First-principles data

With r2SCAN, we obtain for rhombohedral YZr3Co8 intermetallic [R3m] a worst-axis ρ0λ of 23.4 ×10⁻¹⁶ Ω m² and a spin polarization of the current of 30 %. With r2SCAN, we obtain for hexagonal zirconium platinum phosphide Zr6Pt2P [P-62m] a worst-axis ρ0λ of 38.1 ×10⁻¹⁶ Ω m². Calculations on orthorhombic WNi2 intermetallic [Immm] with r2SCAN yield a worst-axis ρ0λ of 16.7 ×10⁻¹⁶ Ω m². Calculations on TiZnAl2 [P4/mmm] with r2SCAN yield a worst-axis ρ0λ of 15.0 ×10⁻¹⁶ Ω m². Calculations on orthorhombic Ce3Pt3In2Sn intermetallic [Amm2] with r2SCAN yield a worst-axis ρ0λ of 37.2 ×10⁻¹⁶ Ω m². With r2SCAN, we obtain for tetragonal lutetium palladium arsenide LuPd5As [P4/mmm] a worst-axis ρ0λ of 30.8 ×10⁻¹⁶ Ω m². With r2SCAN, we obtain for tetragonal ScCu2Au intermetallic [I4/mmm] a worst-axis ρ0λ of 20.3 ×10⁻¹⁶ Ω m². Calculations on monoclinic V8MoCr2 intermetallic [C2/m] with r2SCAN yield a worst-axis ρ0λ of 11.7 ×10⁻¹⁶ Ω m². With r2SCAN, we obtain for monoclinic iron cobalt arsenide Fe3CoAs4 [Pm] a worst-axis ρ0λ of 98.5 ×10⁻¹⁶ Ω m². Calculations on orthorhombic Sr3La3Au4 intermetallic [Amm2] with r2SCAN yield a worst-axis ρ0λ of 52.5 ×10⁻¹⁶ Ω m². Calculations on tetragonal Y5ZnAl4 intermetallic [P4/mmm] with r2SCAN yield a worst-axis ρ0λ of 47.4 ×10⁻¹⁶ Ω m². Calculations on orthorhombic SrRu2Al10 intermetallic [Cmcm] with r2SCAN yield a worst-axis ρ0λ of 35.6 ×10⁻¹⁶ Ω m².